Computed values

coincidence interface of Si-terminated NiSi2(111) with Ti-terminated TiN(111), 7:12 lattice match, 10.9° rotation, strains of -2.8% and -2.8% in TiN; DFT-PBEsol (remark: not checked against measurements; an idealized interface); work of separation for cohesive failure in the NiSi₂, leaving its interfacial layer bonded to the other side 2.31 J/m^2
amorphous In-Ga oxide (In:Ga = 2:1), O atom (bonded to 1 In and 2 Ga; 2.86 Å from the defect) at interstitial H (charge +1; as a hydroxyl; nearest metals Ga at 2.4 Å, In at 2.7 Å, Ga at 2.8 Å, Ga at 3.0 Å and In at 3.2 Å); HSE06 on r2SCAN geometries (remark: such values missed their lab check; a learned potential made the glass); C_Q (e²qQ/h) of ¹⁷O 6.06 MHz